Crystal & Space group & System & Method & Result & lab value \\
\hline
27R-silicon carbide & R3m & -0.8% biaxial strain in the (0001) plane & TASK & calculated smallest direct gap 3.970 eV & unstrained SiC (3C, F-43m): smallest direct gap 6.0 eV (298 K) \\
AgZn$_2$CoMg$_2$ & C2/m & - & PET-OMat-S (machine-learned potential) & bulk modulus 78 GPa & - \\
Zn$_2$LaSrSb$_2$ & P-3m1 & - & PET-MAD-S 1.6 (machine-learned potential) & volume 27 Å³ per atom & - \\
Ga$_2$InN$_3$ & Imm2 & - & DFT-PBEsol & calculated band gap 0.7 eV & - \\